DFT results

DFT (PBEsol) predicts that H6MgSn (P312, no. 149) has a shear modulus (Hill average) of 23.70 GPa, a Young's modulus (Hill average) of 57.03 GPa, an elastic constant C11 of 55.67 GPa, an elastic constant C12 of 17.62 GPa and an elastic constant C13 of 17.21 GPa.